r2SCAN+rVV10 predicts that NaLa2AgSe4 (space group P2/m) has a density-of-states mass of conduction electrons of 1.2 m0, a N_C (300 K) of 3.5e+19 cm⁻³, a splitting between the lowest and second-lowest conduction bands of 0.02 eV, an effective mass (holes) of 0.64 m0, a m_dh* of 2.3 m0 and a N_V (300 K) of 8.9e+19 cm⁻³.